Simulation summary

According to LDA, SnSiC4N8 (P-43m, No. 215) (remark: doubtful: it includes the strain energy of another functional's geometry) has a ΔH_mix relative to SiC2N4 (Pn-3m) and SnC2N4 (Pn-3m) of 0.291 meV per atom.